gaseous CHCCHCCHCHO (10 Pa in 100 Pa of N2) was studied in unimolecular rate theory on ωB97M-V//PBE0-D3(BJ) (remark: this method missed its lab check on main-group rates; faster routes may be missing), where its lg(k_upper / s⁻¹) at 100 °C, one-step unimolecular decomposition, sum over channels equals -22.3, its lg(k_upper / s⁻¹) at 200 °C, one-step unimolecular decomposition, sum over channels equals -13.5, its lg(k_upper / s⁻¹) at 300 °C, one-step unimolecular decomposition, sum over channels equals -7.8, its lg(k_upper / s⁻¹) at 400 °C, one-step unimolecular decomposition, sum over channels equals -3.9 and its conservative (lower-bound) decomposition temperature, total one-step unimolecular rate of 0.01 s⁻¹ equals 460 °C.

gaseous CH2CHNH2 (10 Pa in 100 Pa of N2) was studied in unimolecular rate theory on ωB97M-V//PBE0-D3(BJ) (remark: this method missed its lab check on main-group rates; faster routes may be missing), where its lg(k_upper / s⁻¹) at 100 °C, one-step unimolecular decomposition, sum over channels equals -35.7, its lg(k_upper / s⁻¹) at 200 °C, one-step unimolecular decomposition, sum over channels equals -24.7, its lg(k_upper / s⁻¹) at 300 °C, one-step unimolecular decomposition, sum over channels equals -17.5 and its lg(k_upper / s⁻¹) at 400 °C, one-step unimolecular decomposition, sum over channels equals -12.5.

gaseous Rh(CH2CHCH2)(CO)2 (10 Pa in 100 Pa of N2) was studied in unimolecular rate theory on r2SCAN-D4//PBE0-D3(BJ) (remark: the same calculation in ωB97M-V missed its lab check on main-group rates), where its lg(k_upper / s⁻¹) at 100 °C, one-step unimolecular decomposition, sum over channels equals -11.6, its lg(k_upper / s⁻¹) at 200 °C, one-step unimolecular decomposition, sum over channels equals -5.3, its lg(k_upper / s⁻¹) at 300 °C, one-step unimolecular decomposition, sum over channels equals -1.3, its lg(k_upper / s⁻¹) at 400 °C, one-step unimolecular decomposition, sum over channels equals 1.5 and its conservative (lower-bound) decomposition temperature, total one-step unimolecular rate of 0.01 s⁻¹ equals 280 °C.

gaseous N2 (10 Pa in 100 Pa of N2) was studied in unimolecular rate theory on CCSD(T)//PBE0-D3(BJ) (remark: the same calculation in ωB97M-V missed its lab check on main-group rates), where its lg(k_upper / s⁻¹) at 100 °C, one-step unimolecular decomposition, sum over channels equals -121.6, its lg(k_upper / s⁻¹) at 200 °C, one-step unimolecular decomposition, sum over channels equals -94.5, its lg(k_upper / s⁻¹) at 300 °C, one-step unimolecular decomposition, sum over channels equals -76.9 and its lg(k_upper / s⁻¹) at 400 °C, one-step unimolecular decomposition, sum over channels equals -64.5.

Within unimolecular rate theory on ωB97M(2)//PBE0-D3(BJ), gaseous MoOBr3 (10 Pa in 100 Pa of N2) (remark: the same calculation in ωB97M-V missed its lab check on main-group rates) is found to have a lg(k_upper / s⁻¹) at 100 °C, one-step unimolecular decomposition, sum over channels of -21.8, a lg(k_upper / s⁻¹) at 200 °C, one-step unimolecular decomposition, sum over channels of -14.1, a lg(k_upper / s⁻¹) at 300 °C, one-step unimolecular decomposition, sum over channels of -9.4, a lg(k_upper / s⁻¹) at 400 °C, one-step unimolecular decomposition, sum over channels of -6.1 and a conservative (lower-bound) decomposition temperature, total one-step unimolecular rate of 0.01 s⁻¹ of 600 °C.

gaseous CH3CHNH (10 Pa in 100 Pa of N2) was studied in unimolecular rate theory on r2SCAN-D4//PBE0-D3(BJ) (remark: the same calculation in ωB97M-V missed its lab check on main-group rates; faster routes may be missing), where its lg(k_upper / s⁻¹) at 100 °C, one-step unimolecular decomposition, sum over channels equals -33.0, its lg(k_upper / s⁻¹) at 200 °C, one-step unimolecular decomposition, sum over channels equals -22.5, its lg(k_upper / s⁻¹) at 300 °C, one-step unimolecular decomposition, sum over channels equals -15.6, its lg(k_upper / s⁻¹) at 400 °C, one-step unimolecular decomposition, sum over channels equals -10.9 and its conservative (lower-bound) decomposition temperature, total one-step unimolecular rate of 0.01 s⁻¹ equals 750 °C.

Within unimolecular rate theory on PBE0-D3(BJ), gaseous SiFI3 (10 Pa in 100 Pa of N2) (remark: the same calculation in ωB97M-V missed its lab check on main-group rates) is found to have a lg(k_upper / s⁻¹) at 100 °C, one-step unimolecular decomposition, sum over channels of -23.0, a lg(k_upper / s⁻¹) at 200 °C, one-step unimolecular decomposition, sum over channels of -15.2, a lg(k_upper / s⁻¹) at 300 °C, one-step unimolecular decomposition, sum over channels of -10.2, a lg(k_upper / s⁻¹) at 400 °C, one-step unimolecular decomposition, sum over channels of -6.8 and a conservative (lower-bound) decomposition temperature, total one-step unimolecular rate of 0.01 s⁻¹ of 635 °C.

Within unimolecular rate theory on CCSD(T)//PBE0-D3(BJ), gaseous WOI4 (10 Pa in 100 Pa of N2) (remark: the same calculation in ωB97M-V missed its lab check on main-group rates) is found to have a lg(k_upper / s⁻¹) at 100 °C, one-step unimolecular decomposition, sum over channels of -0.6, a lg(k_upper / s⁻¹) at 200 °C, one-step unimolecular decomposition, sum over channels of 2.0, a lg(k_upper / s⁻¹) at 300 °C, one-step unimolecular decomposition, sum over channels of 3.5, a lg(k_upper / s⁻¹) at 400 °C, one-step unimolecular decomposition, sum over channels of 4.5 and a conservative (lower-bound) decomposition temperature, total one-step unimolecular rate of 0.01 s⁻¹ of 65 °C.